r2SCAN+rVV10 gives the (010) surface of SrS2 in C2/c (6.7 Å film) an ionization potential of 4.09 eV.

DFT-HSE06 gives aluminum-site indium in MnAl12 in Im-3, no. 204 (1/24 substitution) a ΔE_sub of 0.74 eV.

DFT-r2SCAN gives a neutral tellurium vacancy defect (site 5 of 7) in MgCd3Hg3Te7 in Cm, no. 8 (supercell size: 42 atoms) a calculated largest gap near EF of 0.382 eV and a calculated HOMO-LUMO gap of 0.382 eV.

DFT-PBEsol gives a (001) film of TiPtAu (about 8 Å thick (on the ordered crystal's own axes), with Zn for the outermost Au) a vacuum work function of 4.53 eV.

MS1 gives antimony-site cadmium (8-fold site) in YbMnSb2 in P4/nmm, no. 129 (1/16 substitution) (remark: 4f levels left out) a calculated HOMO-LUMO gap of 0.000 eV.

DFT-r2SCAN predicts that the (001) surface of YTiF6 in Fm-3m (12.4 Å film) has an average distance from each atom to its closest neighbor of 1.976 angstrom, a height difference between the highest and lowest nuclei in the film of 12.09 angstrom and a shortest interatomic distance of 1.786 angstrom.

DFT-PBEsol predicts that a (100) slab of LaVO3 (about 8 Å thick, with sulfur in place of the outermost oxygen) has a net magnetization of 0.40 μB/atom.

r2SCAN+SOC predicts that the (100) surface of AuCu3 in I4/mmm (3.7 Å film) (remark: doubtful) has a vacuum work function of 4.88 eV.

DFT-HSE06 predicts that Zr3Co2Cu3 in P-62m, no. 189 (remark: doubtful: it includes the strain energy of another functional's geometry) has a ΔEf of -0.04 eV per atom.

DFT-PBEsol gives MgIr2(10-10) surface in P63/mmc, no. 194 (thickness t = 13.4 Å) a surface formation energy of 2.07 J m-2.

HISS predicts that Sn5Ge2Si3 in Imm2, no. 44 has a density of states within about 0.4 eV of the Fermi energy of 0.034 states/eV per atom.

DFT-r2SCAN gives CdHfTiO5 in Cmc21, no. 36 a ΔEf of -3.01 eV per atom.

BEEF-vdW gives a neutral titanium vacancy defect (next to 12 Ti) in Ti7Al in Fm-3m, no. 225 (supercell size: 32 atoms) a density of states within about 0.4 eV of the Fermi energy of 1.486 states/eV per atom.

DFT-HSE06 gives BiInSe3(001) surface in Pnma, no. 62 (thickness t = 13.5 Å) a surface formation energy of 0.05 J m-2.

DFT-r2SCAN predicts that a neutral yttrium vacancy defect in Y2IrNiAl in Imm2, no. 44 (supercell size: 30 atoms) has an average outward relaxation of the first-neighbor shell around the defect of -0.011 angstrom and a max. displacement of host atoms of 0.251 angstrom.

DFT-PBEsol predicts that Fe2PtNi(11-20) surface in R-3m, no. 166 (thickness t = 3.9 Å) has a surface formation energy of 2.34 J m-2.

HISS gives Ni4Zn3Ge(100) surface in I4/mmm, no. 139 (thickness t = 5.7 Å) a vacuum work function of 4.66 eV.

DFT-HSE06 gives HfZrN in P2/m, no. 10 a calculated Eg of 0.00 eV.

WC predicts that orthorhombic BeSiN2(100) surface (thickness t = 7.5 Å) has an ionization potential of 5.61 eV.

HSEsol predicts that W2MoCrN4(11-20) surface in P-6m2, no. 187 (thickness t = 7.0 Å) has a calculated Eg of 0.00 eV.

MACE-MPA-0 (machine-learned potential) gives Sc2AsSe(11-20) surface in R-3m, no. 166 (thickness t = 9.5 Å) a surface formation energy of 1.02 J m-2.

vdW-DF3-opt2 predicts that NaIrS2 in P-3m1, no. 164 has a reciprocal of the direction-averaged inverse hole effective mass of 0.901 m_0, a Hill-averaged shear modulus GH of 41.55 GPa, a Hill Young's modulus EH of 105.8 GPa, a C11 of 174.6 GPa and a C12 of 61.33 GPa.

OFR2 gives SrLa4 in I4/mmm, no. 139 a density of states within about 0.2 eV of the Fermi energy of 1.537 states/eV per atom.

DFT-PBEsol predicts that a (001) slab of Ti2MoGe2Si4 (thickness t ≈ 13 Å (ordered-cell indices), Pt substitution at the outermost Si sites) has an average distance from each atom to its closest neighbor of 2.563 angstrom, a thickness t measured between outermost atomic centres of 11.14 angstrom and a dNN between a substituted site and the rest of the film of 2.587 angstrom.

r2SCAN+SOC predicts that Mg3Sc4Ru in P4/mmm, no. 123 has a density of states within about 0.2 eV of the Fermi energy of 0.599 states/eV per atom.

DFT-HSE06 gives Ti2SnN in P63/mmc, no. 194 (remark: doubtful: it includes the strain energy of another functional's geometry) a ΔEf of -1.13 eV per atom.

PBEsol0 predicts that Zn4SiGe3O12 in Cm, no. 8 has a calculated Eg of 5.29 eV.

MS-B86bl gives Hf substituting for Ta in Ti3TaIn2 in P4/mmm (1 in 4) a density of states within about 0.4 eV of the Fermi energy of 0.927 states/eV per atom.

r2SCAN+D3(BJ) predicts that bromine-site selenium in CuAs7PS7Br in P21/c, no. 14 (1/4 substitution) has a net spin magnetic moment per cell of 1 μB and a largest on-site spin moment of 0.152 μB.

DFT-HSE06 gives Pd2GeSi(100) surface in P21, no. 4 (thickness t = 14.8 Å) (remark: doubtful: it includes the strain energy of another functional's geometry) a surface formation energy of 0.67 J m-2.

GAM gives a neutral As vacancy in KAs4O6Br in P6/mmm (36-atom cell) a largest on-site spin moment of 0.280 μB.

DFT-HSE06 gives BaSrBiAt(11-20) surface in R3m, no. 160 (thickness t = 7.5 Å) a surface formation energy of 0.50 J m-2.